DFT results

DFT-HSE06 run on Ba2Y2O5 (space group C2/m), carriers: electrons finished: minimum vertical separation between the two lowest conduction bands near the CBM (HSE06, up to 5 eV) = 1.64 eV
DFT-r2SCAN run on Ag2In2Se3S (space group C2) finished: enthalpy of formation = -0.55 eV/atom
r²SCAN+rVV10 run on LaNiSb2 (space group P4/nmm), (102) surface, no spin finished: E_surf = 0.94 J/m^2
a search for surface states (r²SCAN+rVV10) run on InAlSb2 (space group P-4m2) (remark: may differ on a face or cut of like energy) finished: calculated energy depth to which empty surface states extend into the bandgap = 0.26 eV, calculated in-gap extent of occupied surface states above the bulk VBM = 0.00 eV, calculated portion of the bandgap spanned by surface states = 0.26 eV
DFT-r2SCAN run on Co3Ir (space group P-6m2) finished: energy cost of the most favourable interchange of two atoms of different species = -0.47 eV
the study of doping limits (r²SCAN, against HSE06's band edges) run on ZnV2O6 (space group Pbcn) finished: n-type dopability limit below the conduction-band minimum (CBM) = 0.49 eV, EF − EV at the p-type doping limit = 1.92 eV
DFT-r2SCAN run on CoZr31N32 (space group Pm-3m) finished: K0 = 261 GPa
DFT-r2SCAN run on Mg8Tl(001) surface (space group C2/m) (remark: on (001), next to Mg) finished: ΔE‡_diss from H2(g) (r²SCAN) = 0.903 eV, DFT-r2SCAN transition-state energy for bond cleavage in H2 = 0.90 eV, adsorption energy ΔE_ads of H2 dissociated into neighboring fragments, calculated with r2SCAN = -0.23 eV
DFT-r2SCAN run on ScAl3N4 (space group Cm) finished: theoretical density = 3.33 g/cc, signed distance to the hull of all other phases (positive above) = 160 meV/atom
r²SCAN+rVV10 run on La12MgNi6 (space group Im-3) finished: cell volume per atom = 27.7 A^3/atom
RPBE run on Fe3Ni12Ge (space group P4/mmm), (114) surface finished: non-dissociative H2O adsorption energy with the RPBE functional = -0.16 eV
DFT-HSE06 run on Cd2GeSiN4 (space group I-4) finished: calculated band gap = 2.53 eV
the study of a defect (r²SCAN+rVV10, against HSE06's band edges) run on In7AlAs8 (space group F-43m), interstitial P finished: E_form (mid-gap Fermi level, growth conditions favoring the defect) = 2.83 eV, energy to form the interstitial from its elemental reservoir at a mid-gap Fermi level = 2.58 eV
DD-RSH-CAM with spin-orbit coupling run on CdAlSbTe (space group R3m) finished: calculated band gap = 1.72 eV
DFT-r2SCAN run on inverse spinel dizinc stannate (space group Imma), interstitial Li atom finished: relaxation volume of one Li interstitial = 11.3 Å3, change in total cell magnetisation on addition of one lithium atom = 0.00 Bohr magnetons
DFT-r2SCAN run on PdSn2 (space group Pnnm) finished: mean formation energy of a set of vacancies = 1.38 eV
r²SCAN+rVV10 run on PdSe (space group P42/m), (111) surface finished: work function φ = 5.04 eV
BEEF-vdW run on EuNiIn5 (space group P4/mmm) finished: enthalpy of formation = -0.27 eV/atom
r²SCAN+U run on double perovskite Ba2NiMoO6 (space group Fm-3m) finished: net magnetic moment μ = 0.00 μB/atom
DFT-r2SCAN run on RbEr2Cu3Se5 (space group Cmcm), neutral Cu monovacancy, Cu-rich chemical potentials finished: defect formation energy = 0.10 eV
r²SCAN+rVV10 run on cesium silicofluoride (space group Fm-3m) finished: K0 = 23 GPa
the study of doping limits (r²SCAN, against HSE06's band edges) run on CaTa4O11 (space group P6_322) finished: n-type dopability limit below the conduction-band minimum (CBM) = 0.28 eV, EF − EV at the p-type doping limit = 1.80 eV
DFT-r2SCAN run on Ti3Sn7O20(010) surface (space group Cmmm) finished: E_surf = 1.04 J/m^2
r²SCAN+rVV10 run on two-layer pseudowollastonite (monocalcium silicate) finished: shear modulus μ = 53 GPa, modulus of elasticity = 133 GPa